Computed values

compound	space group	theory	energy separation ΔE to the next valence band [eV]
C28H22Cl2N2	P-1	r2SCAN+rVV10	0.95
AlNaP	C2/m, no. 12	r²SCAN	1.26
MgCdSi2As4	I-4	r²SCAN	0.15
Rb2KInF6	I4/m	r²SCAN	0.00
Rh2GaLi3O6	C2/m, no. 12	r²SCAN	0.02
Hf7Ca2O16	R-3, no. 148	r²SCAN	0.16
K2Al2O(PO4)2	P-1	r²SCAN	0.11
Zn2KAsH2	P21/m, no. 11	r²SCAN	0.26
MgCeI6	P-31m, no. 162	r2SCAN+rVV10	0.43
ScYH2Cl4	P-6m2, no. 187	r2SCAN+rVV10	0.55
Ba2HoO3Cl	P4/nmm	r²SCAN	0.00
Tl3Pm2TmSe6	C2/m	r2SCAN+rVV10	1.02
Sc2K2As2O	I4/mmm, no. 139	r²SCAN	0.25
C8H12ClCu	P-1, no. 2	r2SCAN+rVV10	0.00
CdS2O6F2	P-3, no. 147	r2SCAN+rVV10	0.03
OsNa4H6	R-3c, no. 167	r²SCAN	0.00
BiCa2	I4/mmm, no. 139	r2SCAN+rVV10	1.52
C12H30I4N2	C2/m, no. 12	r2SCAN+rVV10	0.00
Sn3PbTe4	Cmmm, no. 65	r2SCAN+rVV10	0.28
ordered Mg0.8Cd0.2S	I-4m2, no. 119	r²SCAN	0.00
C13H16N4O7	P-1, no. 2	r2SCAN+rVV10	0.27
Y2Cu2O2TeSe	P4mm	r²SCAN	0.00
Na2CsCl3	Immm, no. 71	r2SCAN+rVV10	0.05
Sr2H3F	Pmc21, no. 26	r²SCAN	0.00